Computed values

[Co(C₂H₄N₄)(H₂O)₅]2+ in water, octahedral, quartet, ligand bound by 1 ring N, protonated at ring N; ligand, in any protonation state: 3-amino-1,2,4-triazole | B3LYP-D4/C-PCM with 12 explicit outer waters | mean cobalt–ring nitrogen bond length: 2.113 Å | average Co–Ow bond distance: 2.152 Å | number of solute–outer water hydrogen bonds with the solute as donor: 10 | number of solute–outer water hydrogen bonds with the solute as acceptor: 4
aqueous [Co(C2H3N3)(H2O)5]²⁺, octahedral, quartet, ligand bound by 1 ring N, protonated at ring N; ligand, in any protonation state: 1,2,3-triazole | B3LYP-D4/C-PCM with 12 explicit outer waters | mean cobalt–ring nitrogen bond length: 2.132 Å | average Co–Ow bond distance: 2.149 Å | number of solute–outer water hydrogen bonds with the solute as donor: 10 | number of solute–outer water hydrogen bonds with the solute as acceptor: 4